crystal & space group & measured & theory & result \\
\hline
Sr5P3F & P6_3/mcm, #193 & - & r²SCAN+rVV10 & in-plane (ab) hole effective mass 0.42 m_e; mh* (∥ c) 0.14 m_e \\
Ti2VPt & P42/mmc & - & r²SCAN & interband imaginary permittivity ε″ at 3 eV 13; interband imaginary permittivity ε″ at 5 eV 11 \\
Na2NpSe3 & C2/m, #12 & - & r²SCAN+rVV10 & largest magnetic moment from the spin density integrated over an atomic sphere 3.04 μ_B \\
lanthanum aluminate & P-1, #2 & LaAlO3 (perovskite, R-3c): formation enthalpy = -1801.6 kJ/mol, or -3.7345 eV/atom (298 K) & r²SCAN & formation energy per atom -3.5 eV atom⁻¹ \\
MgSb2H4F16 & P-1, #2 & - & r²SCAN+rVV10 & magnitude of the Sb quadrupole coupling constant 141 MHz; position of the highest-frequency peak in the antimony NQR spectrum 40.0 MHz \\
CsCo2Se2 & I4/mmm & - & r²SCAN & B/G ratio 1.49; longitudinal sound velocity vL 3.59 km/s; transverse wave speed cT 2.14 km/s; average acoustic velocity 2.37 km/s; TD 246 K; glass limit of κ_lat 0.54 W/m-K \\
Y3Co13B2 & P6/mmm, #191 & - & r²SCAN & magnetic polarization J 0.88 T; electron spin polarisation at εF -67 % \\
MgAl4 & Immm, #71 & - & r²SCAN & resistivity–mean free path product along the worst axis 6.94 ×10⁻¹⁶ Ω m² \\